Calculated properties

SiHCl$_3$/β-Si$_3$N$_4$(0001) with 6.0 OH and 6.0 NH per nm², non-dissociative adsorption, θ = 0.67 nm⁻² | r2SCAN+rVV10 (remark: the surface is metastable, as it has a lower form) | deformation energy of the surface: 0.01 eV | deformation energy of the adsorbate: 0.01 eV | interaction energy of the deformed adsorbate and surface: -0.49 eV | nonlocal dispersion term of the adsorption energy: -0.33 eV | zero-point energy change on adsorption: 0.03 eV | highest harmonic wavenumber of the adsorbate: 2297 cm-1